DFT results

* CClN (space group R3m): HSE06+D3 calculated Eg^dir 7.687 eV, hole effective mass mh* harmonically averaged over directions 1.997 m0
* YPd₂P₂ (space group P4/nmm): WC DOS near EF (about ±0.2 eV) 0.287 states/eV per atom
* CdSc₂SnO₆ (space group R3): DFT-PBEsol bulk modulus 167 GPa
* TiSnS₄ (space group P4̄m2): TPSS (remark: doubtful: it includes the strain energy of another functional's geometry) formation enthalpy -0.85 eV atom⁻¹
* Fe₄CoGe₂ (space group R3̄m): DFT-PBEsol volume 11.4 Å^3/atom
* CsBe₄Bi₃ (space group P4/mmm): M06-SX (remark: doubtful: the gap is so narrow that the bands may be crossed or inverted) calculated band gap 0.13 eV
* Mn₂HgC (space group R3̄m): AM05 magnetic moment per atom 1.13 Bohr magnetons per atom
* K₂NaUI₆ (space group Fm3̄m): DFT-PBEsol formation enthalpy -1.21 eV atom⁻¹
* CS₂ (carbon bisulfide) (space group P4₂/mnm): optB88-vdW (remark: doubtful) hole effective mass mh* harmonically averaged over directions 1.058 m0
* Ba₂SrIn₃Si₃H₃ (space group R3): MS1 calculated band gap 0.75 eV
* ZnN₆ (space group C2), -1% biaxial strain parallel to (001): PET-MAD-S 1.6+D3(BJ) (machine-learned potential) strain energy per atom 0.476 meV/atom, mean in-plane stress (negative in compression) -0.516 GPa
* NbCo3 (space group I4/mmm), at 6 GPa: MACE-MPA-0 (machine-learned potential) volume 12.1 Å^3/atom
* Sn₃WSe₈ (space group R3̄m): r2SCAN+rVV10 formation enthalpy -0.36 eV atom⁻¹
* TiMo2SiN2 (space group P4mm), on the lattice of CrMo2SiN2: DFT (r2SCAN) calculated band gap 0.00 eV
* PSF₃ (trifluorophosphine sulfide) (space group Pmn2₁), under 6 GPa pressure: HSE06+D3 volume 14.4 Å^3/atom
* Fe₆In₂SnSb (space group P6̄m2), non-spin-polarized: EV93 DOS near EF (about ±0.4 eV) 2.062 states/eV per atom
* Si₂C₃ (space group C2/m): hybrid DFT (HSE06) calculated band gap 1.91 eV
* KRhF₆ (space group R3̄), +1% biaxial strain parallel to (101̄0): PET-OMat-S (machine-learned potential) volume 16.1 Å^3/atom
* K₃NiO₂ (space group P4₂/mnm), -2% biaxial strain parallel to (110): DFT-PBEsol strain component in the direction normal to (110) 0.983 %
* Ca₂MnS₃ (space group P3̄m1), cell parameters taken from Ca₂MgS₃: DFT-PBEsol bulk modulus 65 GPa
* C14H20MnN2O10 (space group P-1): rVV10 G_VRH 8.09 GPa, Young's modulus (Voigt–Reuss–Hill average) 21.45 GPa, maximum site-projected spin moment 4.353 Bohr magnetons, ν (Hill average) 0.326
* Ag₃Cu₃P₂S₈ (space group P1): hybrid DFT (HSE06) unit-cell parameter a 6.290 Å, b-axis length 6.418 Å, lattice parameter c 7.748 Å, density ρ 4.421 g/cc, nearest-neighbor distance averaged over all atoms 2.194 Å
* Ni₂Pd₄Co₃In₃ (space group P3m1): PET-OMat-S (machine-learned potential) (remark: without LO-TO splitting) highest Γ-point phonon frequency 212 cm^-1
* CrAs2S4 (space group P-1): DFT-PBEsol volume 18.9 Å^3/atom